First-principles data

We ran HSE06 on r2SCAN geometries on an O atom (neighbours Ga at 1.77 Å (which has 4 O), Zn at 1.94 Å (4 O), In at 2.15 Å (5 O); 1.8 Å from the defect) at an O vacancy (charge +2; the missing O was bonded to 1 In, 1 Ga and 1 Zn; nearest metals Ga at 2.2 Å, In at 2.3 Å, Zn at 2.3 Å, Zn at 2.7 Å and Zn at 3.2 Å) in InGaZnO4 (amorphous, quench rate = 3 K/ps) (remark: such values missed their lab check; a learned potential made the glass) and found that its oxygen-17 quadrupolar coupling C_Q is 4.33 MHz and its η_Q is 0.79.
When Zr at the Σ7 (21-30)[0001] symmetric tilt grain boundary in hcp Ru (substituting for Ru 2.3 Å from the boundary plane, one solute atom per 0.61 nm²) is calculated with DFT (r2SCAN) (remark: this method missed its lab check), the ΔE_seg (bulk Ru substitutional reference, negative = exothermic segregation) is -0.99 eV.
We ran ωB97X-D3(BJ) on gaseous Mo(CO)4(OH2)⁻ (doublet, anion of: aquatetracarbonylmolybdenum) and found that its maximum Hirshfeld spin population on a single CO ligand is 0.28 and its Hirshfeld spin population on the aqua ligand is 0.02.
When InGaZnO4 (R3m) with Y on 25% of the In sites (3.1×10²¹ cm⁻³) (crystal with Ga and Zn in separate layers, periodic array of neutral dopants, at the undoped r2SCAN lattice, no spin-orbit coupling) is calculated with HSE06 on r2SCAN geometries (remark: this method missed its lab check), the computed E_g(doped) − E_g(undoped), taken between host-like band edges is 0.320 eV.
When a Cl atom (bonded to Mo, and to Ti of the surface; one of 2 alike) of intact adsorbed MoO2Cl2 on clean C54-TiSi2(001) (adsorbate coverage of 0.64 per nm²) is calculated with r2SCAN ΔSCF on r2SCAN+rVV10 geometries (remark: its lab check passed, but had no case like this; the thin slab distorts; the surface is metastable, as it has a lower form; partly dissociated, with a bond stretched by over 18%; at best metastable, as a reacted form is lower), the Cl 2p3/2 BE (vs. E_F, one-point calibration to experiment) is 198.61 eV.
When the gas-phase reaction AlH2F → AlHF + H is calculated with r2SCAN-D4//PBE0-D3(BJ) (remark: not checked against measurements), the BDE_298 is 336.4 kJ mol⁻¹.
We ran DFT (r2SCAN) on a Ga atom (bonded to 4 O at 1.85 to 1.92 Å) in amorphous In-Ga-Zn oxide (In:Ga:Zn = 1:1:2) (defect-free, quenched sample 3) (remark: such values missed their lab check; a learned potential made the glass) and found that its ⁷¹Ga quadrupole coupling constant (C_Q) is 17.4 MHz and its η_Q is 0.52.
When Zn_Si in β-Si3N4 (P63/m) (charge 0, spin 1, about Cs symmetry, nucleus: Si with 4 N at 1.66 to 1.76 Å, 3.52 Å from the atom with the most spin, mean of 2 alike) is calculated with PBEsol on HSE06 geometries, the site spin magnetisation (Voronoi-cell integration) is 0.003 electrons.
We ran one-shot HSE06 on r2SCAN+rVV10 orbitals and geometries on a free-standing (011) slab of monoclinic (P21/c) Hf0.5Zr0.5O2 with 8 cation layers (alternating Hf and Zr planes, 4 H2O adsorbed per 38 Å² cell on each surface) (remark: not checked against measurements) and found that its energy with respect to the bulk monoclinic (P21/c) phase and isolated H2O at 0 K is -112.6 meV per cation.
When tetragonal P42/nmc HfO2 with Sc substituting 12.5% of the cation sites and charge-compensating vacancies on 3.12% of the O sites (no applied stress, one SQS realization with cell contents Hf28Sc4O62) is calculated with DFT (LDA) (remark: the same calculation in r2SCAN+rVV10 missed its lab check; the tetragonal cell is distorted, and is tetragonal only on average), the E − E_Pca2_1 is 0.4 meV per formula unit.
We ran binary-encounter-Bethe (BEB) theory on Hartree-Fock orbitals with an ωB97M-V threshold on gaseous NbH3 (name: niobium trihydride) (remark: not checked against measurements; Hartree-Fock's electronic state may differ from DFT's; a structure keeps a stray imaginary mode) and found that its total electron ionization cross section at 10 eV is 0.274 Å², its total electron ionization cross section at 12 eV is 0.804 Å², its total electron ionization cross section at 15 eV is 2.31 Å², its total electron ionization cross section at 20 eV is 4.23 Å², its total electron ionization cross section at 30 eV is 6.24 Å² and its total electron ionization cross section at 50 eV is 7.27 Å².
When NiBi2 (C2/m) (relaxed using the r2SCAN functional, b the shortest axis and a the longest) is calculated with r2SCAN + SOC, the average Fermi velocity is 4.80 ×10⁵ m/s.